## (112) Dy2Pd2Si3 surface (space group Cmcm)
RPBE results
E_ads of CO (RPBE): -0.74 eV

## (110) Fe8Al surface (space group I4/mmm), slab: large
RPBE results
E_ads of CO (RPBE): -1.61 eV

## (001) KNb4O6 surface (space group P4/mmm)
RPBE results
E_ads of CO (RPBE): -0.626 eV

## Mo3Se4 (space group R-3), (10-11) surface
RPBE results
remark: relaxed again to a volume 10% larger than its try's
E_ads of CO (RPBE): -1.12 eV
E_ads of COOH (RPBE): 0.09 eV
ΔE_CO* − ΔE_COOH* calculated with RPBE: -1.21 eV

## (110) ZrCu2Cd surface (space group Fm-3m)
RPBE results
E_ads of CO (RPBE): -1.86 eV

## (001) CaPt3As surface (space group P4/nmm)
RPBE results
E_ads of CO (RPBE): -1.83 eV

## WRu3Si2 (space group P4/mmm), (110) surface
RPBE results
E_ads of CO (RPBE): -1.54 eV

## (0001) Mg2ScCr3S8 surface (space group R-3m)
RPBE results
E_ads of CO (RPBE): -0.56 eV
E_ads of H2O (RPBE): -1.04 eV
ΔE_CO* − ΔE_H2O* calculated with RPBE: 0.48 eV

## (410) MgCuAs surface (space group Pnma)
RPBE results
E_ads of CO (RPBE): -0.36 eV

## (041) TaWB surface (space group Cmcm), slab: large
RPBE results
E_ads of CO (RPBE): -1.90 eV

## (100) B1 tantalum carbide surface, slab: large
RPBE results
E_ads of CO (RPBE): -0.586 eV

## (105) Cu2Au3 surface (space group I4/mmm)
RPBE results
E_ads of CO (RPBE): -0.42 eV

## (10-10) TbMn6Ge6 surface (space group P6/mmm)
RPBE results
E_ads of CO (RPBE): -1.58 eV
E_ads of COOH (RPBE): -1.51 eV
ΔE_CO* − ΔE_COOH* calculated with RPBE: -0.07 eV

## Sc2Ni3Si (space group P63/mmc), (0001) surface
RPBE results
E_ads of CO (RPBE): -1.27 eV

## (011) Np2IrZnGe2 surface (space group Pmc21)
RPBE results
remark: relaxed again to a c axis 10% shorter than its try's
E_ads of CO (RPBE): -1.482 eV

## (001) Sn4SbSe7 surface (space group Cm)
RPBE results
remark: relaxed again to a c axis 22% longer than its try's
E_ads of CO (RPBE): -0.03 eV
E_ads of COOH (RPBE): 0.21 eV
ΔE_CO* − ΔE_COOH* calculated with RPBE: -0.24 eV

## SrPd2Si2 (space group I4/mmm), (103) surface
RPBE results
E_ads of CO (RPBE): -0.52 eV

## Pd4Cu5Al (space group P-1), (122) surface
RPBE results
E_ads of CO (RPBE): -0.98 eV

## (010) Ti6ZnGa surface (space group Pmm2)
RPBE results
E_ads of CO (RPBE): -2.91 eV

## (100) AgIn surface (space group Pnma)
RPBE results
remark: relaxed again to a volume 9% larger than its try's
E_ads of CO (RPBE): -0.02 eV
E_ads of COOH (RPBE): 0.26 eV
ΔE_CO* − ΔE_COOH* calculated with RPBE: -0.27 eV

## In4GeBi4 (space group I4/m)
RPBE results
E_ads of CO (RPBE): -0.01 eV

## Pd5Au7 (space group C2/m)
RPBE results
E_ads of CO (RPBE): -1.30 eV
E_ads of COOH (RPBE): -0.40 eV
ΔE_CO* − ΔE_COOH* calculated with RPBE: -0.90 eV

## (101) ScPtSi surface (space group Pnma)
RPBE results
E_ads of CO (RPBE): -1.10 eV
ΔE_F (RPBE): -1.86 eV
E_ads(CO) − E_ads(F) (RPBE): 0.76 eV

## (110) NiRh3Al4 surface (space group P4/mmm)
RPBE results
E_ads of CO (RPBE): -1.49 eV

## (001) BaMn3O6 surface (space group C2)
RPBE results
E_ads of CO (RPBE): -0.69 eV

## TiNiGa (space group P-62m), (11-21) surface
RPBE results
E_ads of CO (RPBE): -1.70 eV

## (0001) BiPd2Te2 surface (space group P63/mmc)
RPBE results
E_ads of CO (RPBE): -0.01 eV
E_ads of COOH (RPBE): 0.58 eV
ΔE_CO* − ΔE_COOH* calculated with RPBE: -0.59 eV

## (10-10) Zr5Sb3 surface (space group P63/mcm)
RPBE results
E_ads of CO (RPBE): -2.02 eV

## NiAs-type PtSn (space group P63/mmc), (10-10) surface
RPBE results
E_ads of CO (RPBE): -0.30 eV
E_ads of COOH (RPBE): 0.10 eV
ΔE_CO* − ΔE_COOH* calculated with RPBE: -0.39 eV

## (011) NbNiSi surface (space group Pnma)
RPBE results
E_ads of CO (RPBE): -1.67 eV

## (100) Tm2PdAs surface (space group P21/m)
RPBE results
E_ads of CO (RPBE): -0.89 eV

## (010) BaCaNi surface (space group P21/m)
RPBE results
E_ads of CO (RPBE): -1.88 eV